{"formula": "Ca2MgCo2", "sg": "Immm", "case": "on the lattice of Ca2MgRh2", "xc": "r2SCAN", "remark": "doubtful; without LO-TO splitting", "ω_max(Γ) [cm-1]": 234}
{"formula": "Cs3KPb4O6 (cesium potassium lead oxide)", "sg": "R3, #146", "xc": "r2SCAN", "εs": 9.5}
{"formula": "Zr6In2N (zirconium indium nitride)", "sg": "Fm-3m, #225", "xc": "rev-vdW-DF2", "mean atomic volume [Å3/atom]": 20.1}
{"formula": "Pb2AuI7", "sg": "P-1", "xc": "SG4", "remark": "doubtful", "average electron effective mass [m_e]": 0.46}
{"formula": "RuTaO4 (ruthenium tantalum oxide)", "sg": "I4_1md, #109", "xc": "OFR2", "magnetic moment [Bohr magnetons per atom]": 0.16}
{"formula": "MgZn2WAs4 (magnesium zinc tungsten arsenide)", "sg": "I-42m, #121", "xc": "HSE06", "formation energy per atom [eV atom⁻¹]": -0.04}
{"formula": "intermetallic Pd5Sn", "sg": "C2/m, #12", "case": "+3% biaxial strain in the (010) plane, other dimensions held", "xc": "PET-OMat-S (machine-learned potential)", "remark": "without LO-TO splitting", "ω_max(Γ) [cm-1]": 168}
{"formula": "BaAgGe3 (barium silver germanide)", "sg": "I4mm, #107", "xc": "r2SCAN", "DOS within ~0.2 eV of EF [states/eV per atom]": 0.228}